Computed values

- O adlayer on a monolayer Ru film atop Cd on Ag(111) under an imposed strain of -2%: the mean of r2SCAN and BEEF-vdW adsorption energy of atomic oxygen at 1/4 monolayer coverage -3.66 eV, differential adsorption energy of oxygen on going from 1/4 to 1/2 monolayer -3.38 eV, differential O adsorption energy from 1/2 to 1 ML -2.45 eV, work function change at 1/4 ML 0.17 eV, perpendicular O vibrational frequency at 1/4 ML 443 cm⁻¹, ΔE_swap of the top two layers with O adsorbed 0.65 eV/atom
- oxygen on a monolayer of Rh on Cu(111) at +1.5% strain: PET-MAD (a learned potential) adsorption energy of atomic oxygen at 1/4 monolayer coverage -2.94 eV, differential adsorption energy of oxygen on going from 1/4 to 1/2 monolayer -2.15 eV, differential O adsorption energy from 1/2 to 1 ML -0.53 eV, perpendicular O vibrational frequency at 1/4 ML 570 cm⁻¹
- oxygen on a monolayer of Ru on Pd on Ru(0001) at +6% strain: PET-MAD (a learned potential) adsorption energy of atomic oxygen at 1/4 monolayer coverage -4.63 eV, differential adsorption energy of oxygen on going from 1/4 to 1/2 monolayer -3.79 eV, differential O adsorption energy from 1/2 to 1 ML -3.08 eV, perpendicular O vibrational frequency at 1/4 ML 375 cm⁻¹
- oxygen adsorbed on Zn(0001): the mean of r2SCAN and BEEF-vdW adsorption energy of atomic oxygen at 1/4 monolayer coverage -1.78 eV, differential adsorption energy of oxygen on going from 1/4 to 1/2 monolayer -1.34 eV, differential O adsorption energy from 1/2 to 1 ML 1.25 eV, work function change at 1/4 ML 1.4 eV, perpendicular O vibrational frequency at 1/4 ML 416 cm⁻¹, ΔE_swap of the top two layers with O adsorbed 0.00 eV/atom
- O-covered Al–Re–Al(111) surface: r2SCAN (our DFT code) adsorption energy of atomic oxygen at 1/4 monolayer coverage -4.47 eV, perpendicular O vibrational frequency at 1/4 ML 474 cm⁻¹
- oxygen on Co(0001) at +7% strain: PET-MAD (a learned potential) adsorption energy of atomic oxygen at 1/4 monolayer coverage -4.42 eV, differential adsorption energy of oxygen on going from 1/4 to 1/2 monolayer -3.82 eV, differential O adsorption energy from 1/2 to 1 ML -3.10 eV, perpendicular O vibrational frequency at 1/4 ML 485 cm⁻¹
- oxygen on a monolayer of Ca on Pb(111) at +6% strain: PET-MAD (a learned potential) adsorption energy of atomic oxygen at 1/4 monolayer coverage -6.57 eV, differential adsorption energy of oxygen on going from 1/4 to 1/2 monolayer -6.12 eV, differential O adsorption energy from 1/2 to 1 ML -5.36 eV, perpendicular O vibrational frequency at 1/4 ML 267 cm⁻¹
- O* on +0.5%-strained Pt_ML/Ir/Pt(111): RPA (GPAW, free layers: 2, layers: 4) adsorption energy of atomic oxygen at 1/4 monolayer coverage -1.04 eV, differential adsorption energy of oxygen on going from 1/4 to 1/2 monolayer -0.545 eV, differential O adsorption energy from 1/2 to 1 ML 0.267 eV
- oxygen adsorbed on Ag(111): PET-MAD (a learned potential) adsorption energy of atomic oxygen at 1/4 monolayer coverage -1.44 eV, differential adsorption energy of oxygen on going from 1/4 to 1/2 monolayer -0.199 eV, differential O adsorption energy from 1/2 to 1 ML 1.11 eV, perpendicular O vibrational frequency at 1/4 ML 371 cm⁻¹
- O/Ir(1 ML)/Cu(111) (ε = +6%): the mean of r2SCAN and BEEF-vdW adsorption energy of atomic oxygen at 1/4 monolayer coverage -1.90 eV, differential adsorption energy of oxygen on going from 1/4 to 1/2 monolayer -1.29 eV, differential O adsorption energy from 1/2 to 1 ML -0.232 eV, work function change at 1/4 ML 0.15 eV, perpendicular O vibrational frequency at 1/4 ML 532 cm⁻¹, ΔE_swap of the top two layers with O adsorbed -0.056 eV/atom
- oxygen adsorbed on Ru(0001): r2SCAN (our DFT code, four layers) adsorption energy of atomic oxygen at 1/4 monolayer coverage -3.03 eV, differential adsorption energy of oxygen on going from 1/4 to 1/2 monolayer -2.39 eV, differential O adsorption energy from 1/2 to 1 ML -1.82 eV, work function change at 1/4 ML 0.20 eV, perpendicular O vibrational frequency at 1/4 ML 499 cm⁻¹
- oxygen on Pt(111) at +10% strain: PET-MAD (a learned potential) adsorption energy of atomic oxygen at 1/4 monolayer coverage -2.80 eV, differential adsorption energy of oxygen on going from 1/4 to 1/2 monolayer -2.32 eV, differential O adsorption energy from 1/2 to 1 ML -1.29 eV, perpendicular O vibrational frequency at 1/4 ML 332 cm⁻¹
- oxygen adsorbed on Rh(111): r2SCAN (VASP, four layers) adsorption energy of atomic oxygen at 1/4 monolayer coverage -2.08 eV, differential adsorption energy of oxygen on going from 1/4 to 1/2 monolayer -1.71 eV, differential O adsorption energy from 1/2 to 1 ML -0.769 eV
- atomic oxygen on the Mo monolayer supported on Nb(110): PET-MAD (a learned potential) adsorption energy of atomic oxygen at 1/4 monolayer coverage -5.32 eV, differential adsorption energy of oxygen on going from 1/4 to 1/2 monolayer -4.90 eV, differential O adsorption energy from 1/2 to 1 ML -4.28 eV, perpendicular O vibrational frequency at 1/4 ML 427 cm⁻¹
- oxygen on a monolayer of Mo on Pt(111) at +3% strain: PET-MAD (a learned potential) adsorption energy of atomic oxygen at 1/4 monolayer coverage -5.61 eV, differential adsorption energy of oxygen on going from 1/4 to 1/2 monolayer -5.63 eV, differential O adsorption energy from 1/2 to 1 ML -4.83 eV, perpendicular O vibrational frequency at 1/4 ML 485 cm⁻¹
- O/Sc(0001) at +1.4% strain: PET-MAD (a learned potential) adsorption energy of atomic oxygen at 1/4 monolayer coverage -7.58 eV, differential adsorption energy of oxygen on going from 1/4 to 1/2 monolayer -7.22 eV, differential O adsorption energy from 1/2 to 1 ML -7.21 eV, perpendicular O vibrational frequency at 1/4 ML 392 cm⁻¹
- oxygen on a monolayer of Co on Ir(111): r2SCAN (VASP, four layers) adsorption energy of atomic oxygen at 1/4 monolayer coverage -3.28 eV, differential adsorption energy of oxygen on going from 1/4 to 1/2 monolayer -2.70 eV, differential O adsorption energy from 1/2 to 1 ML -2.01 eV
- O/Mg(0001) at -1% strain: PET-MAD (a learned potential) adsorption energy of atomic oxygen at 1/4 monolayer coverage -5.55 eV, differential adsorption energy of oxygen on going from 1/4 to 1/2 monolayer -5.78 eV, differential O adsorption energy from 1/2 to 1 ML -5.75 eV, perpendicular O vibrational frequency at 1/4 ML 267 cm⁻¹
- O adlayer on a monolayer Al film atop Ag on Pt(111) under an imposed strain of -0.5%: r2SCAN (our DFT code, free layers: 3, k points: 12, layers: 6, spin orbit: False) adsorption energy of atomic oxygen at 1/4 monolayer coverage -4.39 eV, differential adsorption energy of oxygen on going from 1/4 to 1/2 monolayer -4.83 eV
- O/Os(0001) at -1% strain: the mean of r2SCAN and BEEF-vdW adsorption energy of atomic oxygen at 1/4 monolayer coverage -2.47 eV, work function change at 1/4 ML 0.02 eV, ΔE_swap of the top two layers with O adsorbed 0.00 eV/atom
- oxygen on Ir(111) at +3% strain: BEEF-vdW (VASP, free layers: 2, k points: 12, layers: 4) adsorption energy of atomic oxygen at 1/4 monolayer coverage -1.72 eV, differential adsorption energy of oxygen on going from 1/4 to 1/2 monolayer -1.32 eV, differential O adsorption energy from 1/2 to 1 ML -0.688 eV, work function change at 1/4 ML 0.10 eV, perpendicular O vibrational frequency at 1/4 ML 412 cm⁻¹
- O* on +7%-strained Fe_ML/Zn/Fe(110): r2SCAN (VASP) adsorption energy of atomic oxygen at 1/4 monolayer coverage -3.99 eV, differential adsorption energy of oxygen on going from 1/4 to 1/2 monolayer -3.16 eV, differential O adsorption energy from 1/2 to 1 ML -1.62 eV, perpendicular O vibrational frequency at 1/4 ML 434 cm⁻¹
- O adlayer on a monolayer V film atop Os on Pd(111) under an imposed strain of +4%: PET-MAD (a learned potential) adsorption energy of atomic oxygen at 1/4 monolayer coverage -7.33 eV, differential adsorption energy of oxygen on going from 1/4 to 1/2 monolayer -5.59 eV, differential O adsorption energy from 1/2 to 1 ML -5.50 eV, perpendicular O vibrational frequency at 1/4 ML 537 cm⁻¹
- O* on -1%-strained Mg_ML/Au/Mg(0001): PET-MAD (a learned potential) adsorption energy of atomic oxygen at 1/4 monolayer coverage -5.46 eV, differential adsorption energy of oxygen on going from 1/4 to 1/2 monolayer -5.64 eV, differential O adsorption energy from 1/2 to 1 ML -5.46 eV, perpendicular O vibrational frequency at 1/4 ML 288 cm⁻¹
- O/Re(1 ML)/Pt(111) (ε = +7.5%): PET-MAD (a learned potential) adsorption energy of atomic oxygen at 1/4 monolayer coverage -6.22 eV, differential adsorption energy of oxygen on going from 1/4 to 1/2 monolayer -5.09 eV, differential O adsorption energy from 1/2 to 1 ML -2.86 eV, perpendicular O vibrational frequency at 1/4 ML 391 cm⁻¹
- oxygen on a monolayer of Al on Ir on Re(0001) at +6% strain: r2SCAN (VASP) adsorption energy of atomic oxygen at 1/4 monolayer coverage -4.89 eV, differential adsorption energy of oxygen on going from 1/4 to 1/2 monolayer -5.04 eV, differential O adsorption energy from 1/2 to 1 ML -5.32 eV, perpendicular O vibrational frequency at 1/4 ML 472 cm⁻¹
- oxygen on Ni(111) at -2.5% strain: HSE06 (VASP) adsorption energy of atomic oxygen at 1/4 monolayer coverage -1.41 eV, differential adsorption energy of oxygen on going from 1/4 to 1/2 monolayer -1.06 eV, differential O adsorption energy from 1/2 to 1 ML 1.51 eV, work function change at 1/4 ML 2.07 eV
- oxygen on a monolayer of Pd on Ir on Ag(111) at +2% strain: PET-MAD (a learned potential) adsorption energy of atomic oxygen at 1/4 monolayer coverage -2.62 eV, differential adsorption energy of oxygen on going from 1/4 to 1/2 monolayer -2.02 eV, differential O adsorption energy from 1/2 to 1 ML -1.18 eV, perpendicular O vibrational frequency at 1/4 ML 388 cm⁻¹
- O/Re(1 ML)/Ti(0001) (ε = +2%): PET-MAD (a learned potential) adsorption energy of atomic oxygen at 1/4 monolayer coverage -6.08 eV, differential adsorption energy of oxygen on going from 1/4 to 1/2 monolayer -4.79 eV, differential O adsorption energy from 1/2 to 1 ML -3.24 eV, perpendicular O vibrational frequency at 1/4 ML 389 cm⁻¹
- O/Al(1 ML)/Nb(110) (ε = +0.8%): PET-MAD (a learned potential) adsorption energy of atomic oxygen at 1/4 monolayer coverage -5.45 eV, differential adsorption energy of oxygen on going from 1/4 to 1/2 monolayer -5.59 eV, differential O adsorption energy from 1/2 to 1 ML -5.98 eV, perpendicular O vibrational frequency at 1/4 ML 326 cm⁻¹
- oxygen on a monolayer of Ni on Re(0001): PET-MAD (a learned potential) adsorption energy of atomic oxygen at 1/4 monolayer coverage -3.59 eV, differential adsorption energy of oxygen on going from 1/4 to 1/2 monolayer -2.93 eV, differential O adsorption energy from 1/2 to 1 ML -1.74 eV, perpendicular O vibrational frequency at 1/4 ML 261 cm⁻¹
- O* on +4.5%-strained Be_ML/Co/Be(0001): PET-MAD (a learned potential) adsorption energy of atomic oxygen at 1/4 monolayer coverage -5.41 eV, differential adsorption energy of oxygen on going from 1/4 to 1/2 monolayer -5.40 eV, differential O adsorption energy from 1/2 to 1 ML -4.18 eV, perpendicular O vibrational frequency at 1/4 ML 490 cm⁻¹